* reduced-density amorphous InGaZnO$_{4}$ (ρ = 5.24 g cm⁻³), O atom (bonded to 3 In and 1 Zn at 2.07 to 2.25 Å), sample 3, generated by quenching, no defect introduced: DFT (r2SCAN) (remark: such values missed their lab check; a learned potential made the glass) C_Q (e²qQ/h) of ¹⁷O -2.99 MHz, EFG asymmetry parameter η 0.59
* interstitial C near the SiO$_{2}$/4H-SiC interfaces on both polar faces, 0.9 Å into the amorphous SiO2 from interface 2, the C face, (000-1), of 4H-SiC against SiO2, bonded to 2 O + 1 Si at charge +1, bonded to 2 O + 2 Si at charge -2, Fermi level at the VBM of 4H-SiC, against graphite: hybrid DFT (HSE06) (remark: one site in one model; includes a wider rearrangement of the stack; not checked against measurements) ΔH$_{f}$ (q = 0) 2.22 eV
* amorphous indium gallium oxide (In:Ga = 1:2 in atomic ratio) with interstitial fluorine, site of a twofold-coordinated fluoride anion at charge -1, F–Ga and F–In distances of 1.95 and 2.13 Å respectively, Fermi energy at the conduction band edge, with respect to ½F$_{2}$: HISS (remark: a learned potential made the glass; not checked against measurements; one site in one model) charged-state formation energy (q = -1) -3.69 eV
* the gas-phase dissociative electron attachment e⁻ + SnH2(OH)2 → SnH(OH)2⁻ + H: CCSD(T)//ωB97X-D3(BJ) (remark: not checked against measurements) thermochemical onset at 0 K 0.70 eV
* CHF$_{3}$ adsorbed on a freestanding MoS$_{2}$ monolayer with one S vacancy per 16 top-layer S sites, adsorbed as the whole molecule, 0.72 per square nanometre: r2SCAN+rVV10 (remark: not checked against measurements) ΔE$_{ads}$ (negative means binding) -0.23 eV
* bixbyite In$_{2}$O$_{3}$, As substituting for O (As$_{\mathrm{O}}$): DD-RSH-CAM d$_{NN}$(As–O) at q = +5 1.71 Å, Δr(As) from the lattice site, q = +5 1.68 Å, d$_{NN}$(As–O) at q = +3 1.78 Å, Δr(As) from the lattice site, q = +3 1.76 Å, d$_{NN}$(As–O) at q = +1 1.83 Å, Δr(As) from the lattice site, q = +1 0.98 Å
* non-crystalline In-Ga oxide of metal composition In:Ga = 3:1, O atom (bonded to 2 In and 1 Ga; 3.19 Å from the defect) (the higher in coupling of 2 such) at an O vacancy (charge 0; the missing O was bonded to 3 In and 1 Ga; nearest metals In at 1.9 Å, In at 2.2 Å, In at 2.5 Å, Ga at 3.1 Å and Ga at 3.5 Å): DFT (r2SCAN) (remark: such values missed their lab check; a learned potential made the glass; it may ionize in a larger cell; includes a lasting rearrangement of the glass) C_Q (e²qQ/h) of ¹⁷O 5.00 MHz, EFG asymmetry parameter η 0.80
* bare Ru(0001) slab, reaction [C2H5S]* + HfCp(NMe2)3 → NMe2* + [C2H5S]Hf(C5H5)(NMe2)2 (HfCp(NMe2)3 = (cyclopentadienyl)tris(dimethylamido)hafnium) at a full inhibitor layer of ethanethiol (bound by EtSH → C2H5S* + ½ H2; 6.3 per nm²), surface cell area 1.57 nm², p = 10 Pa: transition-state theory on r2SCAN+rVV10 (remark: not checked against measurements; a structure isn't fully relaxed; an inhibitor lifts off the surface, over an unknown barrier; from a constrained structure, not a true saddle; the final products' energy is unknown; with estimated vibrations) log10 of net reaction events per site per second at 150 °C, disregarding competing reactions -63.1, log10 of net reaction events per site per second at 250 °C, disregarding competing reactions -52.4, log10 of net reaction events per site per second at 350 °C, disregarding competing reactions -45.1